crystal	space group	functional	result
Na₂LiCuF₆	P2₁/c	DFT-r2SCAN	mean Bader charge (Na) 0.91 e; mean Bader charge (Li) 0.92 e; mean Bader charge (Cu) 1.74 e; mean Bader charge (F) -0.75 e
Mn₆RuPt	P4/mmm	DFT-r2SCAN	mean Bader charge (Mn) 0.44 e; mean Bader charge (Ru) -1.06 e; mean Bader charge (Pt) -1.59 e
LaMgAl₃	I-4m2	DFT-r2SCAN	mean Bader charge (La) 1.32 e; mean Bader charge (Mg) 1.45 e; mean Bader charge (Al) -0.92 e
CaLa₅Ga₃	P6₃/mcm	DFT-r2SCAN	mean Bader charge (Ca) 1.21 e; mean Bader charge (La) 0.87 e; mean Bader charge (Ga) -1.86 e
MgCN2	P63/mmc	DFT-r2SCAN	mean Bader charge (Mg) 1.75 e; mean Bader charge (C) 1.80 e; mean Bader charge (N) -1.78 e
NiCu₄	R-3m	DFT-r2SCAN	mean Bader charge (Ni) -0.05 e; mean Bader charge (Cu) 0.01 e
Sc₂TiIn	Cmcm	DFT-r2SCAN	mean Bader charge (Sc) 1.21 e; mean Bader charge (Ti) -0.26 e; mean Bader charge (In) -2.17 e
CsAsH₂	Pmmn	r2SCAN+rVV10	mean Bader charge (Cs) 0.79 e; mean Bader charge (As) -0.14 e; mean Bader charge (H) -0.32 e
Ca₃Pd₄Al₇	C2/m	DFT-r2SCAN	mean Bader charge (Ca) 1.36 e; mean Bader charge (Pd) -2.57 e; mean Bader charge (Al) 0.88 e
Y₁₁In₆Ge₄	I4/mmm	DFT-r2SCAN	mean Bader charge (Y) 1.56 e; mean Bader charge (In) -1.38 e; mean Bader charge (Ge) -2.20 e
AgAl	R-3m	DFT-r2SCAN	mean Bader charge (Ag) -0.43 e; mean Bader charge (Al) 0.43 e
γ-Ca₂GeO₄	-	DFT-r2SCAN	mean Bader charge (Ca) 1.61 e; mean Bader charge (Ge) 2.38 e; mean Bader charge (O) -1.40 e
LaIr₂GaSn	P4/nmm	DFT-r2SCAN	mean Bader charge (La) 1.65 e; mean Bader charge (Ir) -1.27 e; mean Bader charge (Ga) 0.41 e; mean Bader charge (Sn) 0.47 e
Fr₂MnTe₂	Ibam	r2SCAN+rVV10	mean Bader charge (Fr) 0.76 e; mean Bader charge (Mn) 0.90 e; mean Bader charge (Te) -1.21 e
Ni₂Cu₃Au₄	C2/m	DFT-r2SCAN	mean Bader charge (Ni) 0.26 e; mean Bader charge (Cu) 0.31 e; mean Bader charge (Au) -0.36 e
SrRh6As4	P-6m2	DFT-r2SCAN	mean Bader charge (Sr) 1.36 e; mean Bader charge (Rh) -0.18 e; mean Bader charge (As) -0.07 e